- CoCuAl$_6$ (space group Pmmm), neutral point defect Cu$_{Co}$, 32-atom cell, from the pure elements: GGA-PBEsol formation enthalpy 0.7 eV
- Zr2NiAsP (space group P63/mmc), neutral Ni-on-As antisite, 30-atom cell, from the pure elements: HSE (remark: doubtful: it includes the strain energy of another functional's geometry) formation enthalpy 3.3 eV
- ScAg$_2$Sb (space group P4/mmm), neutral point defect Ag$_{Sc}$, 32-atom cell, from the pure elements: GGA-PBEsol formation enthalpy 2.6 eV
- Sc$_2$GeN (space group R$\bar{3}$m), neutral point defect Ge$_{N}$, 28-atom cell, from the pure elements: TM (remark: doubtful: it includes the strain energy of another functional's geometry) formation enthalpy 4.7 eV
- Au$_4$Ag$_3$Bi (space group Pmma), neutral point defect V$_{Ag}$ (site 3 of 3), 32-atom cell, from the pure elements: r2SCAN+SOC (remark: doubtful: it includes the strain energy of another functional's geometry) formation enthalpy 0.2 eV
- IrPtCuAl (space group F$\bar{4}$3m), neutral point defect V$_{Pt}$, 32-atom cell, from the pure elements: rev-vdW-DF2 (remark: doubtful: it includes the strain energy of another functional's geometry) formation enthalpy 1.6 eV
- SnGe8Si3 (space group Pm), neutral Ge vacancy (site 5 of 8), 24-atom cell, from the pure elements: HSE (remark: doubtful: it includes the strain energy of another functional's geometry) formation enthalpy 2.0 eV
- YSeF (space group P4/nmm), neutral Se vacancy, 24-atom cell, from the pure elements: r2SCAN+rVV10 formation enthalpy 4.5 eV
- Pt2S3 (space group R-3m), neutral S vacancy (site 2 of 3), 30-atom cell, S-rich: MS1 (remark: doubtful: it includes the strain energy of another functional's geometry) formation enthalpy 1.9 eV
- Ba$_2$ThCu$_2$S$_5$ (space group C2/m), neutral point defect V$_{S}$ (site 3 of 3), 30-atom cell, from the pure elements: r2SCAN+D3(BJ) formation enthalpy 4.7 eV
- Hf2InC MAX phase (space group P63/mmc), neutral C interstitial, 32-atom cell, from the pure elements: PET-MAD-S 1.6 (machine-learned potential) formation enthalpy 1.8 eV
- CoTeBr (space group Cm), neutral point defect V$_{Te}$, 36-atom cell, from the pure elements: MS1 (remark: doubtful: it includes the strain energy of another functional's geometry) formation enthalpy 2.0 eV
- ZrPd$_9$Sb$_2$ (space group P4/mmm), neutral point defect Zr$_{Sb}$, 24-atom cell, from the pure elements: r²SCAN formation enthalpy -1.8 eV
- Ru3PtAl4 (space group R-3m), neutral Ru-on-Al antisite (8-fold site), 32-atom cell, from the pure elements: HSE (remark: doubtful: it includes the strain energy of another functional's geometry) formation enthalpy 3.8 eV
- Y$_2$Ta$_2$C$_3$ (space group P$\bar{1}$), neutral point defect V$_{C}$ (next to 2 Ta), 35-atom cell, from the pure elements: GGA-PBEsol formation enthalpy 1.9 eV
- In$_5$AlAs$_6$ (space group P3m1), neutral point defect As$_{In}$ (site 5 of 5), 36-atom cell, from the pure elements: GGA-PBEsol formation enthalpy 1.6 eV
- K3InBr4 (space group I4/mmm), neutral In vacancy, 32-atom cell, from the pure elements: r²SCAN formation enthalpy 0.7 eV
- Ca$_2$ScPt$_4$Si$_3$ (space group C222), neutral point defect Si$_{Pt}$ (site 2 of 3), 30-atom cell, from the pure elements: PET-OMat-S (machine-learned potential) formation enthalpy 1.4 eV
- Sn$_2$Pt$_3$S$_3$Se$_7$ (space group P3m1), neutral point defect V$_{Pt}$ (site 1 of 3), 45-atom cell, from the pure elements: rVV10 formation enthalpy 3.3 eV
- HfTa$_3$Si$_2$ (space group Fmm2), neutral point defect V$_{Hf}$, 36-atom cell, from the pure elements: DFT-LDA (remark: doubtful: it includes the strain energy of another functional's geometry) formation enthalpy 4.1 eV
- Sr$_2$Zn$_4$GeSi$_3$ (space group P$\bar{4}$m2), neutral point defect O$_{i}$, 30-atom cell, from the pure elements: r²SCAN formation enthalpy -3.3 eV
- Ta$_2$W$_2$SSe$_7$ (space group P3m1), neutral point defect V$_{Ta}$ (site 1 of 2), 48-atom cell, from the pure elements: optB88-vdW (remark: doubtful: it includes the strain energy of another functional's geometry) formation enthalpy 3.4 eV
- Nb$_2$MoRu$_9$ (space group P4/mmm), neutral point defect V$_{Mo}$, 48-atom cell, from the pure elements: GGA-PBEsol formation enthalpy 3.7 eV
- Ta$_4$MoCr (space group P4/mmm), neutral point defect Ta$_{Mo}$, 24-atom cell, from the pure elements: DFT-LDA (remark: doubtful: it includes the strain energy of another functional's geometry) formation enthalpy 0.5 eV